DFT results

* niobium arsenide (I4_1md), isolated 0.68 nm thick (112) slab, 6 atomic layers thick, different top and bottom surfaces, ordered adsorption of Cl (3.2 atoms/nm²) on the Nb-terminated top only, conduction along [1-10] at 300 K: DFT-r2SCAN (remark: not checked against measurements; magnetic here, unlike the bulk, perhaps spuriously; functionals differ widely on its moments; very sensitive to the Fermi level; for the clean film: gapped, so only thermal carriers conduct and the value is very unsure) ratio to the clean film's ballistic conductance (along the same crystal direction) 3.36
* TaAs (I41md), free-standing 1.17 nm thick (001) film, 8 atomic layers, unlike faces with the top one Ta-terminated, with 8.4 N atoms/nm² adsorbed in an ordered layer on the top face, 300 K, current along the less conductive in-plane <100> axis: RPBE on rescaled r2SCAN geometries (remark: not checked against measurements; for the clean film: a lower magnetic state may have been missed) ratio to the clean film's ballistic conductance (along the same crystal direction) 1.22
* tantalum phosphide (I4_1md), isolated 1.14 nm thick (001) slab, non-symmetric slab, 8 layers of atoms, tantalum-terminated upper face decorated with ordered hydrogen adatoms (9 nm⁻²), at 300 K, current parallel to the less resistive <100> axis in the film plane: PBEsol on rescaled r2SCAN geometries (remark: not checked against measurements; for the clean film: functionals differ widely on its moments) ratio to the clean film's ballistic conductance (along the same crystal direction) 0.679
* titanium disilicide (Fddd), isolated 0.87 nm thick (111) slab, a the shortest and c the longest lattice parameter, 14-atomic-layer film, Si-terminated top and bottom by a cut 0.28 Å above the next Si layer, Cl coverage of 4.4 atoms/nm² as an ordered layer on the top face, temperature 300 K, transport direction [1-10]: DFT-r2SCAN (remark: not checked against measurements; for the clean film: partly reconstructed from the ideal cut) ratio to the clean film's ballistic conductance (along the same crystal direction) 0.850